Mn2ZrTiO6 (space group R3) (+1.2% biaxial strain in the (0001) plane) was studied in DFT-PBEsol (remark: not the ground state), where its out-of-plane strain normal to (0001) equals -1.167 %.
Al4HfZrC5 (space group R3m) (-1.5% biaxial strain in the (0001) plane) was studied in DFT-r2SCAN, where its out-of-plane strain normal to (0001) equals 0.612 %.
Within DFT-r2SCAN, VFeO3 (space group #161) (biaxially strained by -3% in the (0001) plane) is found to have an out-of-plane strain normal to (0001) of 2.938 %.
Within DFT-PBE, WNb2TaC2 (space group #156) (biaxially strained by -1% in the (0001) plane) is found to have an out-of-plane strain normal to (0001) of 0.633 %.
2H delafossite silver aluminium oxide (biaxially strained by +3% in the (0001) plane) was studied in DFT-PBEsol, where its out-of-plane strain normal to (0001) equals -0.892 %.
LuY3O6 (space group #146) (biaxially strained by +3.6% in the (0001) plane) was studied in DFT-PBE, where its out-of-plane strain normal to (0001) equals -3.176 %.
Within DFT-PBE, PbTe (space group P63/mmc) (-4.5% biaxial strain in the (0001) plane) is found to have an out-of-plane strain normal to (0001) of 3.989 %.
InGaAlSb3 (space group P3m1) (-2.4% biaxial strain in the (0001) plane) was studied in DFT-PBEsol, where its out-of-plane strain normal to (0001) equals 1.350 %.
AlScIn2N4 (space group #160) (biaxially strained by -1% in the (0001) plane) was studied in DFT-PBEsol, where its out-of-plane strain normal to (0001) equals 0.489 %.
Within rev-vdW-DF2, 2H-WSe2 (space group P63/mmc) (-0.75% biaxial strain in the (0001) plane) is found to have an out-of-plane strain normal to (0001) of 0.339 %.
Within PBE+D3(BJ), Ga4TeSe2S (space group #160) (biaxially strained by +4.5% in the (0001) plane) is found to have an out-of-plane strain normal to (0001) of -3.171 %.
sapphire (aluminium oxide) (biaxially strained by -2.4% in the (0001) plane) was studied in DFT-PBE, where its out-of-plane strain normal to (0001) equals 1.167 %.
InSbNi2O6 (space group R3) (-1% biaxial strain in the (0001) plane) was studied in DFT-PBEsol, where its out-of-plane strain normal to (0001) equals 1.167 %.
Al4Se3S (space group #156) (biaxially strained by +1.6% in the (0001) plane) was studied in r2SCAN+D3(BJ), where its out-of-plane strain normal to (0001) equals -0.845 %.
Nb3Ta2N5 (space group #187) (biaxially strained by -2.25% in the (0001) plane) was studied in DFT-PBE, where its out-of-plane strain normal to (0001) equals 0.841 %.
SnSi7C8 (space group P3m1) (+2.4% biaxial strain in the (0001) plane) was studied in DFT-r2SCAN, where its out-of-plane strain normal to (0001) equals -0.470 %.
413 MAX phase AlTi4N3 (biaxially strained by -1% in the (0001) plane) was studied in DFT-PBEsol, where its out-of-plane strain normal to (0001) equals 0.623 %.
Within rev-vdW-DF2, Bi2Pb2Se5 (space group #164) (biaxially strained by +2% in the (0001) plane) is found to have an out-of-plane strain normal to (0001) of -2.234 %.
Within rev-vdW-DF2, NbSnS2Se2 (space group P3m1) (-0.8% biaxial strain in the (0001) plane) is found to have an out-of-plane strain normal to (0001) of 0.457 %.
InScN2 (space group #166) (biaxially strained by -1% in the (0001) plane) was studied in DFT-PBEsol, where its out-of-plane strain normal to (0001) equals 0.535 %.
Within DFT-PBEsol, Ni4GeSi3 (space group R3) (-1% biaxial strain in the (0001) plane) is found to have an out-of-plane strain normal to (0001) of 1.129 %.
thallium bismuth disulfide (space group #166) (biaxially strained by -0.75% in the (0001) plane) was studied in DFT-PBE, where its out-of-plane strain normal to (0001) equals 0.720 %.
Within DFT-PBEsol, ReBaO3 (space group #186) (biaxially strained by +1% in the (0001) plane) is found to have an out-of-plane strain normal to (0001) of -0.057 %.
Within DFT-PBE, Ti2VTa2C5 (space group R-3m) (+3% biaxial strain in the (0001) plane) is found to have an out-of-plane strain normal to (0001) of -1.884 %.